Calculated properties

2H-CuFeO2 [P63/mmc] was studied in r2SCAN+U, where its n(Cu 3d) per atom summed over filled states equals 9.6, its Cu 3d-band center vs. VBM (occupied states) equals -1.52 eV, its n(Fe 3d) per atom summed over filled states equals 5.7, its Fe 3d-band center vs. VBM (occupied states) equals -6.88 eV, its n(O 2p) per atom summed over filled states equals 5.2 and its O 2p-band center vs. VBM (occupied states) equals -4.54 eV.
Within r²SCAN, Sr3Co2Sn7 [Cmmm] is found to have a n(Co 3d) per atom summed over filled states of 8.0, a DOS-weighted average of E − E$_F$ over occupied Co 3d states of -1.71 eV, a n(Sn 5s) per atom summed over filled states of 1.6, a DOS-weighted average of E − E$_F$ over occupied Sn 5s states of -7.28 eV, a n(Sn 5p) per atom summed over filled states of 3.0 and a DOS-weighted average of E − E$_F$ over occupied Sn 5p states of -2.53 eV.
Within r2SCAN+U, Ca2NiNb2O8 [C2/c] is found to have a n(Ni 3d) per atom summed over filled states of 8.2, a Ni 3d-band center vs. VBM (occupied states) of -2.50 eV, a n(Nb 4d) per atom summed over filled states of 2.5, a Nb 4d-band center vs. VBM (occupied states) of -3.63 eV, a n(O 2p) per atom summed over filled states of 5.0 and an O 2p-band center vs. VBM (occupied states) of -2.30 eV.
Within r²SCAN, Ti$_6$NbBi [Amm2, orthorhombic] is found to have a n(Bi 6p) per atom summed over filled states of 3.8 and a DOS-weighted average of E − E$_F$ over occupied Bi 6p states of -3.93 eV.